Computed values

formula  symmetry  system  functional  remark  result  measured
Ir2AgRu4  Imm2  -  r2SCAN  doubtful: it includes the strain energy of another functional's geometry  formation energy 0.21 eV/atom  -
Hf3SnSe7Te  P3m1  -  r²SCAN+rVV10  -  density of states within about 0.4 eV of the Fermi energy 0.141 states/eV per atom  -
CsBe4As3  P4/mmm  +3% uniaxial strain along [001], other dimensions held  r2SCAN  -  CBM effective mass 0.38 m_e  -
Al<sub>4</sub>Nb<sub>2</sub>Lu  I4/mmm, no. 139  +1% (001) biaxial strain  PBEsol  -  density of states within about 0.2 eV of the Fermi energy 0.516 states/eV per atom; E<sub>strained</sub> − E<sub>unstrained</sub> 2.944 meV atom⁻¹; mean in-plane normal stress in the tension-positive convention 2.385 GPa  -
Ru5Rh  C2/m  -2.4% biaxial strain in the (001) plane  r2SCAN  -  unit-cell edge length a 9.508 Å; lattice parameter b 2.637 Å; c 12.91 Å; crystal density 12.83 g/cm^3; mean nearest-neighbor separation 2.572 Å; shortest Rh–neighbor distance in the first coordination shell 2.561 Å  -
Fe2As2N3Br3  P1  on the lattice of Fe2P2N3Br3  GW (G0W0 from r²SCAN)  -  computed bandgap 1.63 eV  -
Cs3NiO2  P42/mnm  -  WC  -  magnetic moment per atom 0.17 μB/atom  -
NiPt<sub>7</sub>  Fm-3m, no. 225  uniaxial strain ε = -2% along [111]  HSEsol  doubtful  atomic volume 14.4 Å^3/atom  -
Mg<sub>4</sub>SSe<sub>2</sub>Te  R3m, no. 160  -  PET-MAD-S 1.6 (machine-learned potential)  without LO-TO splitting  top zone-centre optical mode 371 1/cm  -
BaTiRuO6  P-31m  at 3 GPa  PBEsol+DMFT  -  computed bandgap 0.00 eV  -
lead sulfide (PbS)  I4/mmm, no. 139  -  HSE06  -  computed bandgap 0.72 eV  PbS (phase not stated): band gap = 0.4 eV (298 K, depends on assumed effective masses, p-n junction measurements)
CdHg<sub>2</sub>Te<sub>3</sub>  I4/mmm, no. 139  using the Hg<sub>2</sub>ZnTe<sub>3</sub> cell parameters  r2SCAN  -  mean nearest-neighbor separation 2.981 Å; ⟨d⟩ from the Cd site to its 6 NNs 2.981 Å  -
Ca4SrTe5  R-3m  -  PET-MAD-S 1.6 (machine-learned potential)  -  G<sub>H</sub> 24.58 GPa; Hill-averaged Young's modulus 61.08 GPa; second-order elastic constant C<sub>11</sub> 70.68 GPa; second-order elastic constant C<sub>12</sub> 21.23 GPa; second-order elastic constant C<sub>13</sub> 26.75 GPa; second-order elastic constant C<sub>33</sub> 64.73 GPa  -
ScInN<sub>2</sub>  P-3m1, no. 164  -  HSE06  -  computed smallest direct gap 2.086 eV  -
IrPd<sub>3</sub>  P6<sub>3</sub>/mmc, no. 194  -  r2SCAN  -  crystal density 14.36 g/cm^3; mean nearest-neighbor separation 2.726 Å; unit-cell edge length a 5.493 Å; c 4.528 Å; ⟨d⟩ from the Ir site to its 12 NNs 2.751 Å  -
Au<sub>6</sub>PdMg  I4/mmm, no. 139  -2.4% (001) biaxial strain  EAM (force field)  -  atomic volume 16.9 Å^3/atom  -
Al<sub>2</sub>CuTi<sub>2</sub>  I4mm, no. 107  +1% (001) biaxial strain  r2SCAN  -  density of states within about 0.2 eV of the Fermi energy 0.604 states/eV per atom; E<sub>strained</sub> − E<sub>unstrained</sub> 1.403 meV atom⁻¹; mean in-plane normal stress in the tension-positive convention 1.747 GPa  -
Si<sub>2</sub>H<sub>7</sub>NS  Cc, no. 9  -  rVV10  -  computed smallest direct gap 2.828 eV  -
alpha-cristobalite SiO2  P41212  +1.5% shear strain between [001] and [110]  rMS-RPBEl  -  CBM effective mass 0.56 m_e  SiO2 (amorphous): electron mass = 0.5 m_e (film, tunnelling effective mass, thermally grown thin oxide, Fowler-Nordheim tunnelling)
Zr<sub>2</sub>SrBaO<sub>6</sub>  Imm2, no. 44  +2% axial strain along [100] at fixed cross-section  r2SCAN  -  computed smallest direct gap 3.979 eV  -
PtGe7SeTe7  Cm  -  PET-OMat-S (machine-learned potential)  -  atomic volume 27.0 Å^3/atom  -
NaSc2SbO6  R3  -  HLE17  -  CBM effective mass 1.09 m_e  -
Y<sub>2</sub>S<sub>2</sub>Te  Immm, no. 71  -  HSE06  -  formation energy -2.14 eV/atom  -
SnSiO4  F-43m  -  SevenNet-l3i5 (machine-learned potential)  -  G<sub>H</sub> 21.03 GPa; Hill-averaged Young's modulus 58.88 GPa; second-order elastic constant C<sub>11</sub> 112.9 GPa; second-order elastic constant C<sub>12</sub> 91.07 GPa; second-order elastic constant C<sub>44</sub> 32.55 GPa; Poisson's ratio (Voigt–Reuss–Hill average) 0.400  -